[TASK on r²SCAN geometries] 4H-SiC (P63mc) with Mg on 6.25% of the C sites (3.0×10²¹ cm⁻³), periodic array of neutral dopants, site beside 4 Si (quasi-cubic), at the undoped r2SCAN lattice, site symmetry 1, no spin-orbit coupling (remark: not checked against measurements): computed band gap of the undoped host = 2.955 eV